Simulation summary

amorphous SiO2 surface bearing 4.1 OH groups per nm², bis(tert-butylimido)bis(dimethylamido)molybdenum adsorbed, supercell area of 1.45 nm² / ωB97M-V//r²SCAN+rVV10 (remark: not checked against measurements; one patch of a glass that a learned potential made; the slab has a lower form) / non-dissociative adsorption energy (negative if bound): -1.30 eV